{"compound": "O-transfer step from adsorbed CH₃CO to the Rh(100) surface, CH₃CO* → CH₃C* + O*", "method": "harmonic transition-state theory on optB88-vdW//rev-vdW-DF2", "remark": "the same calculation in rev-vdW-DF2 missed its lab check on barriers", "log10 of the rate constant of the forward reaction in s⁻¹ at 200 °C": 3.4, "log10 of the rate constant of the forward reaction in s⁻¹ at 300 °C": 5.1, "log10 of the rate constant of the forward reaction in s⁻¹ at 400 °C": 6.3, "lg(k_rev/s⁻¹) at 300 °C, site-normalised, unit coverages": 3.4}
{"compound": "ring opening of adsorbed cyclo[CH(CH₃)CH₂N(CH₃)₂SiO] to SiN(CH₂CH(CH₃)(O))(CH₃)₂* on Ni(111)", "method": "harmonic transition-state theory on optB88-vdW//rev-vdW-DF2", "remark": "the same calculation in rev-vdW-DF2 missed its lab check on barriers", "log10 of the rate constant of the forward reaction in s⁻¹ at 200 °C": -1.7, "log10 of the rate constant of the forward reaction in s⁻¹ at 300 °C": 0.7, "log10 of the rate constant of the forward reaction in s⁻¹ at 400 °C": 2.4, "log₁₀ of the backward rate constant k_b (s⁻¹) at 300 °C": 10.3}
{"compound": "the reaction HCOOH* → COOH* + H* on Ir(211) precovered with 1.6 (MeCp) per nm²", "system": "1.82 nm² cell", "method": "harmonic transition-state theory on rev-vdW-DF2", "remark": "this method missed its lab check on clean surfaces' barriers", "log10 of the rate constant of the forward reaction in s⁻¹ at 200 °C": 11.5, "log10 of the rate constant of the forward reaction in s⁻¹ at 300 °C": 11.7, "log10 of the rate constant of the forward reaction in s⁻¹ at 400 °C": 11.8, "lg(k_rev/s⁻¹) at 300 °C, site-normalised, unit coverages": 2.1}
{"compound": "reaction NiCp(NO)* → Ni(NO)* + (Cp)* on Al/Ni-terminated NiAl(110) precovered with 22.4 Ni per nm²", "system": "lateral cell area: 0.94 nm²", "method": "harmonic transition-state theory on optB88-vdW//rev-vdW-DF2", "remark": "the same calculation in rev-vdW-DF2 missed its lab check on clean surfaces' barriers; the surface itself rearranges; the layer rearranges into a higher form than its reference, and a lower one may exist; an adsorbed state may be short-lived; only an estimate, as no saddle converged; may be too fast, as any rise to the separated fragments isn't counted", "log10 of the rate constant of the forward reaction in s⁻¹ at 200 °C": 7.9, "log10 of the rate constant of the forward reaction in s⁻¹ at 300 °C": 8.7, "log10 of the rate constant of the forward reaction in s⁻¹ at 400 °C": 9.3}
{"compound": "decomposition of adsorbed Hf(NH)I₃ to adsorbed HfI₃ and adsorbed NH on Hf/N-terminated HfN(100)", "method": "harmonic transition-state theory on optB88-vdW//rev-vdW-DF2", "remark": "the same calculation in rev-vdW-DF2 missed its lab check on barriers; no saddle was found on the path", "log10 of the rate constant of the forward reaction in s⁻¹ at 200 °C": -12.3, "log10 of the rate constant of the forward reaction in s⁻¹ at 300 °C": -7.7, "log10 of the rate constant of the forward reaction in s⁻¹ at 400 °C": -4.5, "lg(k_rev/s⁻¹) at 300 °C, site-normalised, unit coverages": 10.5}
{"compound": "reaction (EtCp)* → cyclo[C(CHCH3)CHCHCHCH]* + H* on Al-terminated Ni2Al3(10-11)", "method": "harmonic transition-state theory on rev-vdW-DF2", "remark": "this method missed its lab check on barriers", "log10 of the rate constant of the forward reaction in s⁻¹ at 200 °C": 3.7, "log10 of the rate constant of the forward reaction in s⁻¹ at 300 °C": 5.3, "log10 of the rate constant of the forward reaction in s⁻¹ at 400 °C": 6.5, "lg(k_rev/s⁻¹) at 300 °C, site-normalised, unit coverages": 1.3}
{"compound": "Co(CO)₃(NO)* → Co(CO)₃* + NO* on the (100) face of CoSi, Co/Si-terminated, with 2.6 N(CH₃)₂ nm⁻² preadsorbed", "system": "lateral cell area: 1.17 nm²", "method": "harmonic transition-state theory on RPBE//rev-vdW-DF2", "remark": "a pose with a barely broken bond is lower; an adsorbed state may be short-lived; it may split as it lands; the layer rearranges into a higher form than its reference, and a lower one may exist; no saddle, as the path falls straight to the products; may be too fast, as any rise to the separated fragments isn't counted", "log10 of the rate constant of the forward reaction in s⁻¹ at 200 °C": 13.0, "log10 of the rate constant of the forward reaction in s⁻¹ at 300 °C": 13.1, "log10 of the rate constant of the forward reaction in s⁻¹ at 400 °C": 13.1}
{"compound": "WOF₄* → WOF₃* + F* on W-precovered, Si-terminated tetragonal WSi₂(112) (18.5 W/nm²)", "system": "lateral cell area: 1.24 nm²", "method": "harmonic transition-state theory on r2SCAN+rVV10//rev-vdW-DF2", "remark": "the same calculation in rev-vdW-DF2 missed its lab check on clean surfaces' barriers; an adsorbed state may be short-lived; it may split as it lands; the layer is metastable; only an estimate, as no saddle converged; may be too fast, as any rise to the separated fragments isn't counted", "log10 of the rate constant of the forward reaction in s⁻¹ at 200 °C": 12.5, "log10 of the rate constant of the forward reaction in s⁻¹ at 300 °C": 12.5, "log10 of the rate constant of the forward reaction in s⁻¹ at 400 °C": 12.5}
{"compound": "the reaction MoCp(CO)2(NO)* + H* → Mo(CO)2(NO)* + CpH* on Mo(321) precovered with 10.8 H per nm²", "system": "1.67 nm² cell", "method": "harmonic transition-state theory on rev-vdW-DF2", "remark": "this method missed its lab check on clean surfaces' barriers; an adsorbed state may be short-lived; the layer rearranges into a higher form than its reference, and a lower one may exist; only an estimate, as no saddle converged; may be too fast, as any rise to the separated fragments isn't counted; further bonds break past the saddle", "log10 k_fwd (s⁻¹ per site, unit coverages) at 200 °C": -13.9, "log10 k_fwd (s⁻¹ per site, unit coverages) at 300 °C": -8.8, "log10 k_fwd (s⁻¹ per site, unit coverages) at 400 °C": -5.3}
{"compound": "the reaction SiCl3OC(CH3)(CHC(CH3)(O))* → SiCl2OC(CH3)(CHC(CH3)(O))* + Cl* on Sc/Si-terminated ScSi(010) (axes c < a < b)", "method": "harmonic transition-state theory on optB88-vdW//rev-vdW-DF2", "remark": "the same calculation in rev-vdW-DF2 missed its lab check on barriers; a lower, chelated state may have been missed; it probably has a faster way to split", "log10 of the rate constant of the forward reaction in s⁻¹ at 200 °C": 12.7, "log10 of the rate constant of the forward reaction in s⁻¹ at 300 °C": 12.8, "log10 of the rate constant of the forward reaction in s⁻¹ at 400 °C": 12.8}
{"compound": "reaction Ru(tmm)(CO)* → Ru(CO)* + tmm* on Al/Ru-terminated RuAl(110)", "system": "tmm: trimethylenemethane", "method": "harmonic transition-state theory on optB88-vdW//rev-vdW-DF2", "remark": "the same calculation in rev-vdW-DF2 missed its lab check on barriers; no saddle, and the path may rise further", "log10 of the rate constant of the forward reaction in s⁻¹ at 200 °C": 5.2, "log10 of the rate constant of the forward reaction in s⁻¹ at 300 °C": 6.6, "log10 of the rate constant of the forward reaction in s⁻¹ at 400 °C": 7.6, "lg(k_rev/s⁻¹) at 300 °C, site-normalised, unit coverages": 13.1}
{"compound": "on Ru(101̄1), the step SiH₃OC(CH₃)(CHC(CH₃)(O))(a) → acac(a) + SiH₃(a)", "system": "acac: acetylacetonate", "method": "harmonic transition-state theory on RPBE//rev-vdW-DF2", "remark": "a lower, chelated state may have been missed; the path may rise further; it probably has a faster way to split; only an estimate, as no saddle converged", "log10 of the rate constant of the forward reaction in s⁻¹ at 200 °C": 11.0, "log10 of the rate constant of the forward reaction in s⁻¹ at 300 °C": 11.3, "log10 of the rate constant of the forward reaction in s⁻¹ at 400 °C": 11.5}